Computed values

Within transition-state theory on r²SCAN+rVV10 (no better than guessing on published processes), the initial uptake of HfCl4 after the inhibitor acetic acid (100 Pa; a full layer wherever it stays) on hydrogen-terminated silicon (100) (2×1, one hydrogen per dimer atom) compared to amorphous SiO₂ with 4.1 OH groups per square nanometer (p_precursor = 10 Pa) (remark: this method missed its lab check on sticking probabilities; first steps on ideal surfaces, not a film's selectivity; one patch of a glass that a learned potential made; the limits are for a further step that takes 1 s or no time; the slab has a lower form; this approach missed its lab check on selectivity; uptake on SiO2 may be too low) is found to have a lower bound on log10 of the ratio of the uptake rate on H-terminated Si to that on SiO₂ at 150 °C of -20.1, a lower bound on log10 of the ratio of the uptake rate on H-terminated Si to that on SiO₂ at 250 °C of -14.1, an upper bound on log10 of the ratio of the uptake rate on H-terminated Si to that on SiO₂ at 150 °C of -11.2 and an upper bound on log10 of the ratio of the uptake rate on H-terminated Si to that on SiO₂ at 250 °C of -9.0.
Within r²SCAN+rVV10, a lone F atom on a substrate-free monolayer of hexagonal BN with one vacant B site (remark: not checked against measurements) is found to have a further energy gain over its best ordinary site (at a site where it displaces an atom of the sheet, at coarser settings) of 1.27 eV.
Within PBE0-D3(BJ)//ωB97X-D3(BJ), the polar dissociation of an isolated SnF₂ molecule to SnF⁺ and F⁻ by electron impact (remark: not checked against measurements) is found to have a thermochemical threshold at 0 K of 9.16 eV.
TiF4 adsorbed on N/Ti-terminated TiN(100) was studied in r²SCAN+rVV10//rev-vdW-DF2 (remark: the same calculation in rev-vdW-DF2 missed its lab check on binding energies), where its Gibbs free energy change on adsorption (harmonic) at 200 °C and 10 Pa equals -2.29 eV, its Gibbs free energy change on adsorption (harmonic) at 300 °C and 10 Pa equals -2.02 eV and its Gibbs free energy change on adsorption (harmonic) at 400 °C and 10 Pa equals -1.74 eV.
An O atom (bonded to 1 Ga and 3 Zn; 2.98 Å from the defect) at an O vacancy holding one H (charge -1; as H on metal; the missing O was bonded to 4 Zn; nearest metals Zn at 1.4 Å, Zn at 1.6 Å, Zn at 1.8 Å, Zn at 2.2 Å and Zn at 3.6 Å) in a-Ga-Zn-O (cation ratio Ga:Zn = 1:5) was studied in DFT (r2SCAN) (remark: such values missed their lab check; a learned potential made the glass; metals trap two of the electrons, and in HSE06 such forms are almost never as stable as charge +1), where its C_Q (e²qQ/h) of ¹⁷O equals -3.39 MHz and its asymmetry parameter of the nuclear quadrupole interaction equals 0.62.
surface-bound COOH on silicon-terminated C54-TiSi₂(111) was studied in r²SCAN+rVV10//rev-vdW-DF2 (remark: the same calculation in rev-vdW-DF2 missed its lab check), where its formation energy relative to H₂O(g), CH₄(g) and H₂(g) equals 2.01 eV.
Within r²SCAN+rVV10, SiH₂I₂(ads) on Si₀.₅Ge₀.₅(100)-(2×1)-H, with two H per dimer, one on each atom (undissociated, 0.82 molecules/nm²) (remark: one random arrangement of the alloy) is found to have a shortest nonbonded distance from Si of the adsorbed species to H of the substrate surface of 2.74 angstrom, a maximum adsorption-induced I–Si bond length change of 0.011 angstrom and a maximum adsorption-induced Si–H bond length change of 0.004 angstrom.
the reaction cyclo[CH2CHCHCHCHCH]* → C6H6* + H* on Si-terminated tetragonal MoSi2(112) was studied in rev-vdW-DF2, where its C-H separation at the saddle point for the dissociating bond equals 1.55 angstrom, its magnitude of the imaginary frequency at the transition state in the rigid-slab approximation equals 722 1/cm, its transition-state net Bader charge of the adsorbate equals -0.53 e and its ZPVE correction to the forward barrier height equals -0.16 eV.
Within r²SCAN-D4//ωB97X-D3(BJ), the gas-phase dissociative electron attachment e⁻ + Zn(allyl)Me → ZnMe + allyl⁻ (remark: not checked against measurements) is found to have a thermochemical threshold at 0 K of 1.86 eV.
Within rev-vdW-DF2 on r²SCAN+rVV10 geometries, the reaction Si-Si + H2 → Si-H + H-Si of one molecule with one Si-Si bond in hydrogenated amorphous silicon carbide (a-SiC:H, 42 at.% H, Si₄₀C₄₄H₆₀ cell) (at one 2.29 Å bond picked for a low transition state, with the attacked Si bonded to 2 C and 2 Si, and the leaving Si to 1 H, 2 C and 1 Si at angles of 94°, 107° and 116° to the bond) (remark: barely checked against measurements; the glass is a bond-switching model; other bonds change too; probably about 0.2 eV too low, to judge by coupled cluster on molecules) is found to have a saddle-point energy (isolated molecule + pristine glass taken as zero) of 1.58 eV and an activation energy relative to the molecule's lowest-energy state next to the bond of 1.44 eV.
Within optB86b-vdW on r²SCAN geometries, sodium diffusing interstitially in titanium silicide (Ti₅Si₃) in P6₃/mcm, hexagonal (remark: not checked against measurements) is found to have a migration energy along [001] of 0.66 eV, an upper bound on the migration barrier for three-dimensional diffusion of 4.10 eV and a dissolution energy of Na at the rate-limiting saddle point (reference: bulk sodium) of 4.17 eV.
An inhibitor layer of butyltrihydroxysilane (bound by Si(nBu)(OH)3 → SiC4H11O3* + ½ H2) on bare Mo(110) slab (slab cell with a surface area of 1.54 nm²) was studied in rev-vdW-DF2//r²SCAN+rVV10 (remark: r2SCAN+rVV10 missed its lab check on layers' densities and losses), where its reaction energy per molecule for raising the grafting density from 0 to 0.7 nm⁻² equals -2.45 eV, its reaction energy per molecule for raising the grafting density from 0.7 to 1.3 nm⁻² equals -2.57 eV, its reaction energy per molecule for raising the grafting density from 1.3 to 2 nm⁻² equals -2.65 eV, its reaction energy per molecule for raising the grafting density from 2 to 2.6 nm⁻² equals -2.67 eV, its reaction energy per molecule for raising the grafting density from 2.6 to 3.3 nm⁻² equals -2.71 eV and its reaction energy per molecule for raising the grafting density from 3.3 to 3.9 nm⁻² equals -2.53 eV.